Simulation summary

PET-OMat-S (machine-learned potential) gives Sc₂GaN₃ (I4/mmm) a heat of formation of -1.28 eV atom⁻¹.

GGA-PBE gives VCo₈Ni₃Ga₄ (R3̄m) a heat of formation of -0.15 eV atom⁻¹.

vdW-DF-cx gives Rh₂Au₂CTe (P4mm) (remark: doubtful: it includes the strain energy of another functional's geometry) a heat of formation of 0.72 eV atom⁻¹.

GGA-PBEsol gives InSbNAs (P3m1) a heat of formation of 0.33 eV atom⁻¹.

GGA-PBE predicts that CsCu₄S₃ (P4/mmm) has a heat of formation of -0.49 eV atom⁻¹.

DFT-LDA gives Ge₃Hf₃N₈ (P6̄) (remark: doubtful: it includes the strain energy of another functional's geometry) a heat of formation of -1.15 eV atom⁻¹.

rVV10 gives TiMo₂TaSe₈ (Pmm2) a heat of formation of -0.68 eV atom⁻¹.

GGA-PBE predicts that Ca₃PI₃ (Pm3̄m) has a heat of formation of -1.49 eV atom⁻¹.

revPBE predicts that LuTaSe₄ (P4̄m2) has a heat of formation of -0.77 eV atom⁻¹.

GGA-PBEsol gives MnFe₂NiGe₂ (P3m1) a heat of formation of -0.19 eV atom⁻¹.

PW91 gives Li₁₆Sb₂N₈O (R3̄) (remark: doubtful: it includes the strain energy of another functional's geometry) a heat of formation of -0.60 eV atom⁻¹.

r²SCAN predicts that TaCu (P4/nmm) (remark: doubtful: it includes the strain energy of another functional's geometry) has a heat of formation of 0.16 eV atom⁻¹.

PET-OMat-S (machine-learned potential) gives Zr₂NbGe₆ (C222) a heat of formation of -0.48 eV atom⁻¹.

GGA-PBEsol gives Cs₂SnGeCl₆ (P4/m) a heat of formation of -1.43 eV atom⁻¹.

PET-MAD-S 1.6 (machine-learned potential) gives W₃AlC₂ (P6₃/mmc) a heat of formation of 0.08 eV atom⁻¹.

r²SCAN predicts that TiMo₂SiC₄ (P3m1) (P3m1 configuration, 30% heteroatomic pairs) has a heat of formation of 0.11 eV atom⁻¹.

GGA-PBEsol gives Sn₃HfF₁₀ (Pmmm) (remark: doubtful: it includes the strain energy of another functional's geometry) a heat of formation of -2.69 eV atom⁻¹.

GGA-PBEsol gives Rb₄PtPdC₄ (P3̄m1) a heat of formation of 0.02 eV atom⁻¹.

GGA-PBE predicts that Hg₅Se₂Te₃ (Cm) (remark: doubtful: it includes the strain energy of another functional's geometry) has a heat of formation of -0.21 eV atom⁻¹.

vdW-DF2 gives cobalt arsenide (Cmc2₁) a heat of formation of 0.07 eV atom⁻¹. Experimentally, CoAs (CoP type, Pnma) has a formation enthalpy of -13.6 kcal/mol (298 K).

PET-OMat-S (machine-learned potential) gives Cr₅FeSe₃Te₃ (P3m1) a heat of formation of -0.11 eV atom⁻¹.

GGA-PBEsol gives PtAuZn₂Ge₂ (R3m) a heat of formation of -0.24 eV atom⁻¹.

MACE-MPA-0 (machine-learned potential) predicts that boron phosphide (P6̄m2) (initially P6̄m2) (remark: doubtful: it includes the strain energy of another functional's geometry) has a heat of formation of 0.01 eV atom⁻¹. In the lab, BP (phase not stated) shows a formation enthalpy of -27.6 kcal/mol (298 K, crystalline, fluorine bomb calorimetry).

GGA-PBEsol gives GaAl5N6 (Cm) (remark: doubtful: it includes the strain energy of another functional's geometry) a heat of formation of -1.34 eV atom⁻¹.

MACE-MPA-0 (machine-learned potential) predicts that Ge₂BiSbTe₅ (P1) (P1 configuration, 44% heteroatomic pairs) has a heat of formation of -0.13 eV atom⁻¹.

GGA-PBEsol predicts that Mn₂Fe₂CoNi₃ (P4mm) (remark: doubtful) has a heat of formation of 0.01 eV atom⁻¹.

GGA-PBE predicts that Ag₆O₂ClBr (P4/mmm) has a heat of formation of -0.13 eV atom⁻¹.

vdW-DF-C09 gives Ba₂BiTaO₆ (P2₁/c) a heat of formation of -2.75 eV atom⁻¹.

GGA-PBEsol predicts that MnFeNi₂ (Pmmm) (remark: not the ground state) has a heat of formation of 0.01 eV atom⁻¹.

PET-MAD-S 1.6 (machine-learned potential) gives BePb₄SSe₄ (I4mm) a heat of formation of -0.54 eV atom⁻¹.

PET-OMat-S (machine-learned potential) predicts that B2 CoGa (Pm-3m) has a heat of formation of -0.27 eV atom⁻¹. In the lab, CoGa (Pm-3m) shows a formation enthalpy of -71 kJ/mol (B2).

PBE+U predicts that Mn₃FeNi₃O₈ (C2/m) has a heat of formation of -1.57 eV atom⁻¹.